Calculated properties

Ba2SnPbO6 (P4/mmm), 1 + 1 superlattice / DFT-PBEsol / mean density of states in a window of roughly ±0.4 eV centred on EF 0.330 states/eV per atom / Voigt–Reuss–Hill shear modulus 79.82 GPa / aggregate Young's modulus Y (VRH) 198.3 GPa / ν_VRH 0.242 / vL (polycrystal) 5.488 km s⁻¹ / polycrystalline transverse sound velocity 3.201 km s⁻¹
MgFePdPt (Pmmm), 2 + 2 superlattice / DFT-PBEsol / volume per atom 14 A^3/atom
VRu2Si (Fm-3m) / DFT-r2SCAN (remark: not the ground state) / calculated energy gap 0.0 eV
Mn2CoNiSi2 (P21/c), 2 + 2 superlattice / DFT-HSE06 / mean density of states in a window of roughly ±0.4 eV centred on EF 0.288 states/eV per atom / DOS spin polarization near EF -18.88 % / highest spin magnetic moment among all atomic sites 3.597 μ_B
YGa2Sb (P4/mmm) / MS1 (remark: doubtful: it includes the strain energy of another functional's geometry) / heat of formation -0.6 eV/atom
CaCoAuSi2 (I-4m2) / DFT (LDA) / mean density of states in a window of roughly ±0.4 eV centred on EF 0.668 states/eV per atom / DOS spin polarization near EF -10.61 % / highest spin magnetic moment among all atomic sites 0.581 μ_B
Al2AsP (P-6m2), 3 + 3 superlattice / DFT-PBEsol / bulk modulus 100 GPa
Ir2Si (Pnma) / optB86b-vdW / mean density of states in a window of roughly ±0.4 eV centred on EF 0.499 states/eV per atom
Mo3MnInSnC2 (P3m1), 1 + 1 superlattice / DFT-PBEsol / heat of formation -0.1 eV/atom
Zr4Ta2BiSb (P4/mmm), 1 + 1 superlattice / PET-MAD-S 1.6 (machine-learned potential) / volume per atom 22 A^3/atom
SnGeO4 (P-421m), 2 + 2 superlattice / DFT-HSE06 / calculated energy gap 3.1 eV
In2SeS (Pmn21), 2 + 2 superlattice / r2SCANh / strong optical absorption onset E_onset at 10 μm⁻¹ 2.561 eV / reflectivity R(λ = 589 nm) 29.14 % / index of refraction n for 589 nm light 3.346 / absorption index k at 589 nm 0.012 / index of refraction n for 193 nm light 1.750 / absorption index k at 193 nm 2.049
Li2AgAuP4 (P1), 1 + 1 superlattice / DFT-r2SCAN / calculated energy gap 0.4 eV
ScGaNb2O8 (P-1), 2 + 2 superlattice / MACE-MPA-0 (machine-learned potential) / bulk modulus 164 GPa
Pt2Cu3Au3 (P2/c), 2 + 2 superlattice / EAM (force field) / bulk modulus 169 GPa
Rh2PtTi2Al2 (P21/m), 2 + 2 superlattice / DFT-HSE06 / CBM effective mass 2.50 mₑ